DFT results

[HSE06] extra O atom at an interstitial site near the amorphous Al2O3/amorphous In3GaZn2O8 interface, interface 2, 2.9 Å into a-Al2O3, bonds to 2 Al + 1 In (q = +2) and to 2 Al + 1 Zn (q = -2) (remark: one site in one model; the defect moves or rebonds away from this site; this method missed its lab check; includes rebonding): E − EV of amorphous In3GaZn2O8 for the vertical +1 → 0 transition = 2.84 eV, E(q = 0, geometry of q = +1) − E(q = 0, relaxed geometry) = 1.93 eV, ΔQ (+1/0) = 6.6 amu^½ Å
[HSE06] extra In atom at an interstitial site near the amorphous HfO2/amorphous In3GaZn2O8 interface, 0.7 Å deep into amorphous In3GaZn2O8 (interface 1), Q = +3 bonded to 5 O, Q = +1 bonded to 1 Hf + 3 O + 1 Zn (remark: one site in one model; a metastable level; the glass itself may hold the carrier; this method missed its lab check; includes rebonding): E − EV of amorphous In3GaZn2O8 for the vertical +2 → +1 transition = 2.64 eV, E(q = +1, geometry of q = +2) − E(q = +1, relaxed geometry) = 0.84 eV, E − EV of amorphous In3GaZn2O8 for the vertical +1 → +2 transition = 0.82 eV, E(q = +2, geometry of q = +1) − E(q = +2, relaxed geometry) = 0.98 eV, ΔQ (+2/+1) = 5.8 amu^½ Å